We ran r2SCAN on Fe on Ga's site next to S on N's site in wurtzite GaN [P63mc] (charge 0, Cs symmetry, local vibrational mode: the 3rd highest of 3, in a phonon gap) (remark: its lab check passed, but had no case like this) and found that its harmonic frequency shift Δω for ³⁴S relative to ³²S at the defect's sulfur site is -8.6 cm^-1.